Relaxed structures from a DFT study of Ag on Cd's site in CdTe (F-43m)

They can include metastable forms and reference structures, such as a clean host or a free molecule. Learned potentials proposed many of the starting structures, and made any amorphous part.

The perfect supercell (108 Cd and 108 Te atoms), relaxed in DD-r2SCAN:
216
Lattice="0 0 19.6721 0 19.6724 0 -19.6724 0 0" pbc="T T T"
Cd -13.115 0 0
Cd -6.557 0 0
Cd 0 0 0
Cd -16.394 3.279 0
Cd -9.836 3.279 0
Cd -3.279 3.279 0
Cd -13.115 6.557 0
Cd -6.557 6.557 0
Cd 0 6.557 0
Cd -16.394 9.836 0
Cd -9.836 9.836 0
Cd -3.279 9.836 0
Cd -13.115 13.115 0
Cd -6.557 13.115 0
Cd 0 13.115 0
Cd -16.394 16.394 0
Cd -9.836 16.394 0
Cd -3.279 16.394 0
Te -18.033 1.639 1.639
Te -11.476 1.639 1.639
Te -4.918 1.639 1.639
Te -14.754 4.918 1.639
Te -8.197 4.918 1.639
Te -1.639 4.918 1.639
Te -18.033 8.197 1.639
Te -11.476 8.197 1.639
Te -4.918 8.197 1.639
Te -14.754 11.476 1.639
Te -8.197 11.476 1.639
Te -1.639 11.476 1.639
Te -18.033 14.754 1.639
Te -11.476 14.754 1.639
Te -4.918 14.754 1.639
Te -14.754 18.033 1.639
Te -8.197 18.033 1.639
Te -1.639 18.033 1.639
Cd -16.394 0 3.279
Cd -9.836 0 3.279
Cd -3.279 0 3.279
Cd -13.115 3.279 3.279
Cd -6.557 3.279 3.279
Cd 0 3.279 3.279
Cd -16.394 6.557 3.279
Cd -9.836 6.557 3.279
Cd -3.279 6.557 3.279
Cd -13.115 9.836 3.279
Cd -6.557 9.836 3.279
Cd 0 9.836 3.279
Cd -16.394 13.115 3.279
Cd -9.836 13.115 3.279
Cd -3.279 13.115 3.279
Cd -13.115 16.394 3.279
Cd -6.557 16.394 3.279
Cd 0 16.394 3.279
Te -14.754 1.639 4.918
Te -8.197 1.639 4.918
Te -1.639 1.639 4.918
Te -18.033 4.918 4.918
Te -11.476 4.918 4.918
Te -4.918 4.918 4.918
Te -14.754 8.197 4.918
Te -8.197 8.197 4.918
Te -1.639 8.197 4.918
Te -18.033 11.476 4.918
Te -11.476 11.476 4.918
Te -4.918 11.476 4.918
Te -14.754 14.754 4.918
Te -8.197 14.754 4.918
Te -1.639 14.754 4.918
Te -18.033 18.033 4.918
Te -11.476 18.033 4.918
Te -4.918 18.033 4.918
Cd -13.115 0 6.557
Cd -6.557 0 6.557
Cd 0 0 6.557
Cd -16.394 3.279 6.557
Cd -9.836 3.279 6.557
Cd -3.279 3.279 6.557
Cd -13.115 6.557 6.557
Cd -6.557 6.557 6.557
Cd 0 6.557 6.557
Cd -16.394 9.836 6.557
Cd -9.836 9.836 6.557
Cd -3.279 9.836 6.557
Cd -13.115 13.115 6.557
Cd -6.557 13.115 6.557
Cd 0 13.115 6.557
Cd -16.394 16.394 6.557
Cd -9.836 16.394 6.557
Cd -3.279 16.394 6.557
Te -18.033 1.639 8.197
Te -11.476 1.639 8.197
Te -4.918 1.639 8.197
Te -14.754 4.918 8.197
Te -8.197 4.918 8.197
Te -1.639 4.918 8.197
Te -18.033 8.197 8.197
Te -11.476 8.197 8.197
Te -4.918 8.197 8.197
Te -14.754 11.476 8.197
Te -8.197 11.476 8.197
Te -1.639 11.476 8.197
Te -18.033 14.754 8.197
Te -11.476 14.754 8.197
Te -4.918 14.754 8.197
Te -14.754 18.033 8.197
Te -8.197 18.033 8.197
Te -1.639 18.033 8.197
Cd -16.394 0 9.836
Cd -9.836 0 9.836
Cd -3.279 0 9.836
Cd -13.115 3.279 9.836
Cd -6.557 3.279 9.836
Cd 0 3.279 9.836
Cd -16.394 6.557 9.836
Cd -9.836 6.557 9.836
Cd -3.279 6.557 9.836
Cd -13.115 9.836 9.836
Cd -6.557 9.836 9.836
Cd 0 9.836 9.836
Cd -16.394 13.115 9.836
Cd -9.836 13.115 9.836
Cd -3.279 13.115 9.836
Cd -13.115 16.394 9.836
Cd -6.557 16.394 9.836
Cd 0 16.394 9.836
Te -14.754 1.639 11.475
Te -8.197 1.639 11.475
Te -1.639 1.639 11.475
Te -18.033 4.918 11.475
Te -11.476 4.918 11.475
Te -4.918 4.918 11.475
Te -14.754 8.197 11.475
Te -8.197 8.197 11.475
Te -1.639 8.197 11.475
Te -18.033 11.476 11.475
Te -11.476 11.476 11.475
Te -4.918 11.476 11.475
Te -14.754 14.754 11.475
Te -8.197 14.754 11.475
Te -1.639 14.754 11.475
Te -18.033 18.033 11.475
Te -11.476 18.033 11.475
Te -4.918 18.033 11.475
Cd -13.115 0 13.115
Cd -6.557 0 13.115
Cd 0 0 13.115
Cd -16.394 3.279 13.115
Cd -9.836 3.279 13.115
Cd -3.279 3.279 13.115
Cd -13.115 6.557 13.115
Cd -6.557 6.557 13.115
Cd 0 6.557 13.115
Cd -16.394 9.836 13.115
Cd -9.836 9.836 13.115
Cd -3.279 9.836 13.115
Cd -13.115 13.115 13.115
Cd -6.557 13.115 13.115
Cd 0 13.115 13.115
Cd -16.394 16.394 13.115
Cd -9.836 16.394 13.115
Cd -3.279 16.394 13.115
Te -18.033 1.639 14.754
Te -11.476 1.639 14.754
Te -4.918 1.639 14.754
Te -14.754 4.918 14.754
Te -8.197 4.918 14.754
Te -1.639 4.918 14.754
Te -18.033 8.197 14.754
Te -11.476 8.197 14.754
Te -4.918 8.197 14.754
Te -14.754 11.476 14.754
Te -8.197 11.476 14.754
Te -1.639 11.476 14.754
Te -18.033 14.754 14.754
Te -11.476 14.754 14.754
Te -4.918 14.754 14.754
Te -14.754 18.033 14.754
Te -8.197 18.033 14.754
Te -1.639 18.033 14.754
Cd -16.394 0 16.393
Cd -9.836 0 16.393
Cd -3.279 0 16.393
Cd -13.115 3.279 16.393
Cd -6.557 3.279 16.393
Cd 0 3.279 16.393
Cd -16.394 6.557 16.393
Cd -9.836 6.557 16.393
Cd -3.279 6.557 16.393
Cd -13.115 9.836 16.393
Cd -6.557 9.836 16.393
Cd 0 9.836 16.393
Cd -16.394 13.115 16.393
Cd -9.836 13.115 16.393
Cd -3.279 13.115 16.393
Cd -13.115 16.394 16.393
Cd -6.557 16.394 16.393
Cd 0 16.394 16.393
Te -14.754 1.639 18.033
Te -8.197 1.639 18.033
Te -1.639 1.639 18.033
Te -18.033 4.918 18.033
Te -11.476 4.918 18.033
Te -4.918 4.918 18.033
Te -14.754 8.197 18.033
Te -8.197 8.197 18.033
Te -1.639 8.197 18.033
Te -18.033 11.476 18.033
Te -11.476 11.476 18.033
Te -4.918 11.476 18.033
Te -14.754 14.754 18.033
Te -8.197 14.754 18.033
Te -1.639 14.754 18.033
Te -18.033 18.033 18.033
Te -11.476 18.033 18.033
Te -4.918 18.033 18.033

The perfect supercell (108 Cd and 108 Te atoms), relaxed in HISS:
216
Lattice="0 0 19.6721 0 19.6724 0 -19.6724 0 0" pbc="T T T"
Cd -13.115 0 0
Cd -6.557 0 0
Cd 0 0 0
Cd -16.394 3.279 0
Cd -9.836 3.279 0
Cd -3.279 3.279 0
Cd -13.115 6.557 0
Cd -6.557 6.557 0
Cd 0 6.557 0
Cd -16.394 9.836 0
Cd -9.836 9.836 0
Cd -3.279 9.836 0
Cd -13.115 13.115 0
Cd -6.557 13.115 0
Cd 0 13.115 0
Cd -16.394 16.394 0
Cd -9.836 16.394 0
Cd -3.279 16.394 0
Te -18.033 1.639 1.639
Te -11.476 1.639 1.639
Te -4.918 1.639 1.639
Te -14.754 4.918 1.639
Te -8.197 4.918 1.639
Te -1.639 4.918 1.639
Te -18.033 8.197 1.639
Te -11.476 8.197 1.639
Te -4.918 8.197 1.639
Te -14.754 11.476 1.639
Te -8.197 11.476 1.639
Te -1.639 11.476 1.639
Te -18.033 14.754 1.639
Te -11.476 14.754 1.639
Te -4.918 14.754 1.639
Te -14.754 18.033 1.639
Te -8.197 18.033 1.639
Te -1.639 18.033 1.639
Cd -16.394 0 3.279
Cd -9.836 0 3.279
Cd -3.279 0 3.279
Cd -13.115 3.279 3.279
Cd -6.557 3.279 3.279
Cd 0 3.279 3.279
Cd -16.394 6.557 3.279
Cd -9.836 6.557 3.279
Cd -3.279 6.557 3.279
Cd -13.115 9.836 3.279
Cd -6.557 9.836 3.279
Cd 0 9.836 3.279
Cd -16.394 13.115 3.279
Cd -9.836 13.115 3.279
Cd -3.279 13.115 3.279
Cd -13.115 16.394 3.279
Cd -6.557 16.394 3.279
Cd 0 16.394 3.279
Te -14.754 1.639 4.918
Te -8.197 1.639 4.918
Te -1.639 1.639 4.918
Te -18.033 4.918 4.918
Te -11.476 4.918 4.918
Te -4.918 4.918 4.918
Te -14.754 8.197 4.918
Te -8.197 8.197 4.918
Te -1.639 8.197 4.918
Te -18.033 11.476 4.918
Te -11.476 11.476 4.918
Te -4.918 11.476 4.918
Te -14.754 14.754 4.918
Te -8.197 14.754 4.918
Te -1.639 14.754 4.918
Te -18.033 18.033 4.918
Te -11.476 18.033 4.918
Te -4.918 18.033 4.918
Cd -13.115 0 6.557
Cd -6.557 0 6.557
Cd 0 0 6.557
Cd -16.394 3.279 6.557
Cd -9.836 3.279 6.557
Cd -3.279 3.279 6.557
Cd -13.115 6.557 6.557
Cd -6.557 6.557 6.557
Cd 0 6.557 6.557
Cd -16.394 9.836 6.557
Cd -9.836 9.836 6.557
Cd -3.279 9.836 6.557
Cd -13.115 13.115 6.557
Cd -6.557 13.115 6.557
Cd 0 13.115 6.557
Cd -16.394 16.394 6.557
Cd -9.836 16.394 6.557
Cd -3.279 16.394 6.557
Te -18.033 1.639 8.197
Te -11.476 1.639 8.197
Te -4.918 1.639 8.197
Te -14.754 4.918 8.197
Te -8.197 4.918 8.197
Te -1.639 4.918 8.197
Te -18.033 8.197 8.197
Te -11.476 8.197 8.197
Te -4.918 8.197 8.197
Te -14.754 11.476 8.197
Te -8.197 11.476 8.197
Te -1.639 11.476 8.197
Te -18.033 14.754 8.197
Te -11.476 14.754 8.197
Te -4.918 14.754 8.197
Te -14.754 18.033 8.197
Te -8.197 18.033 8.197
Te -1.639 18.033 8.197
Cd -16.394 0 9.836
Cd -9.836 0 9.836
Cd -3.279 0 9.836
Cd -13.115 3.279 9.836
Cd -6.557 3.279 9.836
Cd 0 3.279 9.836
Cd -16.394 6.557 9.836
Cd -9.836 6.557 9.836
Cd -3.279 6.557 9.836
Cd -13.115 9.836 9.836
Cd -6.557 9.836 9.836
Cd 0 9.836 9.836
Cd -16.394 13.115 9.836
Cd -9.836 13.115 9.836
Cd -3.279 13.115 9.836
Cd -13.115 16.394 9.836
Cd -6.557 16.394 9.836
Cd 0 16.394 9.836
Te -14.754 1.639 11.475
Te -8.197 1.639 11.475
Te -1.639 1.639 11.475
Te -18.033 4.918 11.475
Te -11.476 4.918 11.475
Te -4.918 4.918 11.475
Te -14.754 8.197 11.475
Te -8.197 8.197 11.475
Te -1.639 8.197 11.475
Te -18.033 11.476 11.475
Te -11.476 11.476 11.475
Te -4.918 11.476 11.475
Te -14.754 14.754 11.475
Te -8.197 14.754 11.475
Te -1.639 14.754 11.475
Te -18.033 18.033 11.475
Te -11.476 18.033 11.475
Te -4.918 18.033 11.475
Cd -13.115 0 13.115
Cd -6.557 0 13.115
Cd 0 0 13.115
Cd -16.394 3.279 13.115
Cd -9.836 3.279 13.115
Cd -3.279 3.279 13.115
Cd -13.115 6.557 13.115
Cd -6.557 6.557 13.115
Cd 0 6.557 13.115
Cd -16.394 9.836 13.115
Cd -9.836 9.836 13.115
Cd -3.279 9.836 13.115
Cd -13.115 13.115 13.115
Cd -6.557 13.115 13.115
Cd 0 13.115 13.115
Cd -16.394 16.394 13.115
Cd -9.836 16.394 13.115
Cd -3.279 16.394 13.115
Te -18.033 1.639 14.754
Te -11.476 1.639 14.754
Te -4.918 1.639 14.754
Te -14.754 4.918 14.754
Te -8.197 4.918 14.754
Te -1.639 4.918 14.754
Te -18.033 8.197 14.754
Te -11.476 8.197 14.754
Te -4.918 8.197 14.754
Te -14.754 11.476 14.754
Te -8.197 11.476 14.754
Te -1.639 11.476 14.754
Te -18.033 14.754 14.754
Te -11.476 14.754 14.754
Te -4.918 14.754 14.754
Te -14.754 18.033 14.754
Te -8.197 18.033 14.754
Te -1.639 18.033 14.754
Cd -16.394 0 16.393
Cd -9.836 0 16.393
Cd -3.279 0 16.393
Cd -13.115 3.279 16.393
Cd -6.557 3.279 16.393
Cd 0 3.279 16.393
Cd -16.394 6.557 16.393
Cd -9.836 6.557 16.393
Cd -3.279 6.557 16.393
Cd -13.115 9.836 16.393
Cd -6.557 9.836 16.393
Cd 0 9.836 16.393
Cd -16.394 13.115 16.393
Cd -9.836 13.115 16.393
Cd -3.279 13.115 16.393
Cd -13.115 16.394 16.393
Cd -6.557 16.394 16.393
Cd 0 16.394 16.393
Te -14.754 1.639 18.033
Te -8.197 1.639 18.033
Te -1.639 1.639 18.033
Te -18.033 4.918 18.033
Te -11.476 4.918 18.033
Te -4.918 4.918 18.033
Te -14.754 8.197 18.033
Te -8.197 8.197 18.033
Te -1.639 8.197 18.033
Te -18.033 11.476 18.033
Te -11.476 11.476 18.033
Te -4.918 11.476 18.033
Te -14.754 14.754 18.033
Te -8.197 14.754 18.033
Te -1.639 14.754 18.033
Te -18.033 18.033 18.033
Te -11.476 18.033 18.033
Te -4.918 18.033 18.033

The perfect supercell (108 Cd and 108 Te atoms), relaxed in r2SCAN:
216
Lattice="0 0 19.6721 0 19.6724 0 -19.6724 0 0" pbc="T T T"
Cd -13.115 0 0
Cd -6.557 0 0
Cd 0 0 0
Cd -16.394 3.279 0
Cd -9.836 3.279 0
Cd -3.279 3.279 0
Cd -13.115 6.557 0
Cd -6.557 6.557 0
Cd 0 6.557 0
Cd -16.394 9.836 0
Cd -9.836 9.836 0
Cd -3.279 9.836 0
Cd -13.115 13.115 0
Cd -6.557 13.115 0
Cd 0 13.115 0
Cd -16.394 16.394 0
Cd -9.836 16.394 0
Cd -3.279 16.394 0
Te -18.033 1.639 1.639
Te -11.476 1.639 1.639
Te -4.918 1.639 1.639
Te -14.754 4.918 1.639
Te -8.197 4.918 1.639
Te -1.639 4.918 1.639
Te -18.033 8.197 1.639
Te -11.476 8.197 1.639
Te -4.918 8.197 1.639
Te -14.754 11.476 1.639
Te -8.197 11.476 1.639
Te -1.639 11.476 1.639
Te -18.033 14.754 1.639
Te -11.476 14.754 1.639
Te -4.918 14.754 1.639
Te -14.754 18.033 1.639
Te -8.197 18.033 1.639
Te -1.639 18.033 1.639
Cd -16.394 0 3.279
Cd -9.836 0 3.279
Cd -3.279 0 3.279
Cd -13.115 3.279 3.279
Cd -6.557 3.279 3.279
Cd 0 3.279 3.279
Cd -16.394 6.557 3.279
Cd -9.836 6.557 3.279
Cd -3.279 6.557 3.279
Cd -13.115 9.836 3.279
Cd -6.557 9.836 3.279
Cd 0 9.836 3.279
Cd -16.394 13.115 3.279
Cd -9.836 13.115 3.279
Cd -3.279 13.115 3.279
Cd -13.115 16.394 3.279
Cd -6.557 16.394 3.279
Cd 0 16.394 3.279
Te -14.754 1.639 4.918
Te -8.197 1.639 4.918
Te -1.639 1.639 4.918
Te -18.033 4.918 4.918
Te -11.476 4.918 4.918
Te -4.918 4.918 4.918
Te -14.754 8.197 4.918
Te -8.197 8.197 4.918
Te -1.639 8.197 4.918
Te -18.033 11.476 4.918
Te -11.476 11.476 4.918
Te -4.918 11.476 4.918
Te -14.754 14.754 4.918
Te -8.197 14.754 4.918
Te -1.639 14.754 4.918
Te -18.033 18.033 4.918
Te -11.476 18.033 4.918
Te -4.918 18.033 4.918
Cd -13.115 0 6.557
Cd -6.557 0 6.557
Cd 0 0 6.557
Cd -16.394 3.279 6.557
Cd -9.836 3.279 6.557
Cd -3.279 3.279 6.557
Cd -13.115 6.557 6.557
Cd -6.557 6.557 6.557
Cd 0 6.557 6.557
Cd -16.394 9.836 6.557
Cd -9.836 9.836 6.557
Cd -3.279 9.836 6.557
Cd -13.115 13.115 6.557
Cd -6.557 13.115 6.557
Cd 0 13.115 6.557
Cd -16.394 16.394 6.557
Cd -9.836 16.394 6.557
Cd -3.279 16.394 6.557
Te -18.033 1.639 8.197
Te -11.476 1.639 8.197
Te -4.918 1.639 8.197
Te -14.754 4.918 8.197
Te -8.197 4.918 8.197
Te -1.639 4.918 8.197
Te -18.033 8.197 8.197
Te -11.476 8.197 8.197
Te -4.918 8.197 8.197
Te -14.754 11.476 8.197
Te -8.197 11.476 8.197
Te -1.639 11.476 8.197
Te -18.033 14.754 8.197
Te -11.476 14.754 8.197
Te -4.918 14.754 8.197
Te -14.754 18.033 8.197
Te -8.197 18.033 8.197
Te -1.639 18.033 8.197
Cd -16.394 0 9.836
Cd -9.836 0 9.836
Cd -3.279 0 9.836
Cd -13.115 3.279 9.836
Cd -6.557 3.279 9.836
Cd 0 3.279 9.836
Cd -16.394 6.557 9.836
Cd -9.836 6.557 9.836
Cd -3.279 6.557 9.836
Cd -13.115 9.836 9.836
Cd -6.557 9.836 9.836
Cd 0 9.836 9.836
Cd -16.394 13.115 9.836
Cd -9.836 13.115 9.836
Cd -3.279 13.115 9.836
Cd -13.115 16.394 9.836
Cd -6.557 16.394 9.836
Cd 0 16.394 9.836
Te -14.754 1.639 11.475
Te -8.197 1.639 11.475
Te -1.639 1.639 11.475
Te -18.033 4.918 11.475
Te -11.476 4.918 11.475
Te -4.918 4.918 11.475
Te -14.754 8.197 11.475
Te -8.197 8.197 11.475
Te -1.639 8.197 11.475
Te -18.033 11.476 11.475
Te -11.476 11.476 11.475
Te -4.918 11.476 11.475
Te -14.754 14.754 11.475
Te -8.197 14.754 11.475
Te -1.639 14.754 11.475
Te -18.033 18.033 11.475
Te -11.476 18.033 11.475
Te -4.918 18.033 11.475
Cd -13.115 0 13.115
Cd -6.557 0 13.115
Cd 0 0 13.115
Cd -16.394 3.279 13.115
Cd -9.836 3.279 13.115
Cd -3.279 3.279 13.115
Cd -13.115 6.557 13.115
Cd -6.557 6.557 13.115
Cd 0 6.557 13.115
Cd -16.394 9.836 13.115
Cd -9.836 9.836 13.115
Cd -3.279 9.836 13.115
Cd -13.115 13.115 13.115
Cd -6.557 13.115 13.115
Cd 0 13.115 13.115
Cd -16.394 16.394 13.115
Cd -9.836 16.394 13.115
Cd -3.279 16.394 13.115
Te -18.033 1.639 14.754
Te -11.476 1.639 14.754
Te -4.918 1.639 14.754
Te -14.754 4.918 14.754
Te -8.197 4.918 14.754
Te -1.639 4.918 14.754
Te -18.033 8.197 14.754
Te -11.476 8.197 14.754
Te -4.918 8.197 14.754
Te -14.754 11.476 14.754
Te -8.197 11.476 14.754
Te -1.639 11.476 14.754
Te -18.033 14.754 14.754
Te -11.476 14.754 14.754
Te -4.918 14.754 14.754
Te -14.754 18.033 14.754
Te -8.197 18.033 14.754
Te -1.639 18.033 14.754
Cd -16.394 0 16.393
Cd -9.836 0 16.393
Cd -3.279 0 16.393
Cd -13.115 3.279 16.393
Cd -6.557 3.279 16.393
Cd 0 3.279 16.393
Cd -16.394 6.557 16.393
Cd -9.836 6.557 16.393
Cd -3.279 6.557 16.393
Cd -13.115 9.836 16.393
Cd -6.557 9.836 16.393
Cd 0 9.836 16.393
Cd -16.394 13.115 16.393
Cd -9.836 13.115 16.393
Cd -3.279 13.115 16.393
Cd -13.115 16.394 16.393
Cd -6.557 16.394 16.393
Cd 0 16.394 16.393
Te -14.754 1.639 18.033
Te -8.197 1.639 18.033
Te -1.639 1.639 18.033
Te -18.033 4.918 18.033
Te -11.476 4.918 18.033
Te -4.918 4.918 18.033
Te -14.754 8.197 18.033
Te -8.197 8.197 18.033
Te -1.639 8.197 18.033
Te -18.033 11.476 18.033
Te -11.476 11.476 18.033
Te -4.918 11.476 18.033
Te -14.754 14.754 18.033
Te -8.197 14.754 18.033
Te -1.639 14.754 18.033
Te -18.033 18.033 18.033
Te -11.476 18.033 18.033
Te -4.918 18.033 18.033
